DFT results

hcp Lu by PW91 => density of states within about 0.2 eV of the Fermi energy 1.635 states/eV per atom, mean magnitude of the group velocity on the Fermi surface 3.156 10⁵ m/s
B2 AlRu, ε_[110] = -0.8%, uniaxial by GGA-PBEsol => density of states within about 0.2 eV of the Fermi energy 0.767 states/eV per atom, mean magnitude of the group velocity on the Fermi surface 5.715 10⁵ m/s, direction-averaged Drude plasma frequency 7.939 eV, direction-averaged resistivity scaling figure of merit (ρ_0λ) 5.458 10⁻¹⁶ Ω m², strain-induced change in total energy 0.821 meV/atom, σ_uniaxial (tensile > 0) -2.526 GPa
O2Rh (space group P4_2/mnm), -3% biaxial strain parallel to (110) by r²SCAN => density of states within about 0.2 eV of the Fermi energy 0.563 states/eV per atom, direction-averaged Drude plasma frequency 3.690 eV, direction-averaged resistivity scaling figure of merit (ρ_0λ) 11.38 10⁻¹⁶ Ω m², strain-induced change in total energy 40.82 meV/atom, avg. in-plane stress (+ = tension) -22.40 GPa
BNi (space group Cmcm), -2.4% biaxial strain parallel to (100) by GGA-PBEsol => density of states within about 0.2 eV of the Fermi energy 0.296 states/eV per atom, mean magnitude of the group velocity on the Fermi surface 4.306 10⁵ m/s, direction-averaged Drude plasma frequency 4.783 eV, direction-averaged resistivity scaling figure of merit (ρ_0λ) 11.26 10⁻¹⁶ Ω m², strain-induced change in total energy 11.98 meV/atom, avg. in-plane stress (+ = tension) -10.77 GPa
bcc K by PBEsol+SOC => density of states within about 0.2 eV of the Fermi energy 0.753 states/eV per atom, mean magnitude of the group velocity on the Fermi surface 8.128 10⁵ m/s
CTiW (space group P3m1) by GGA-PBE => density of states within about 0.2 eV of the Fermi energy 0.328 states/eV per atom, mean magnitude of the group velocity on the Fermi surface 2.161 10⁵ m/s
Cu2La (space group P6/mmm), P = 5 GPa by optB88-vdW => density of states within about 0.2 eV of the Fermi energy 0.602 states/eV per atom, mean magnitude of the group velocity on the Fermi surface 5.450 10⁵ m/s
AlB2-type B2Sc (space group P6/mmm) by r²SCAN => density of states within about 0.2 eV of the Fermi energy 0.281 states/eV per atom, mean magnitude of the group velocity on the Fermi surface 6.309 10⁵ m/s, direction-averaged Drude plasma frequency 5.589 eV, ab-plane unscreened plasma frequency 5.711 eV, Drude plasma energy ħω_p along the c axis 5.336 eV, direction-averaged resistivity scaling figure of merit (ρ_0λ) 10.53 10⁻¹⁶ Ω m²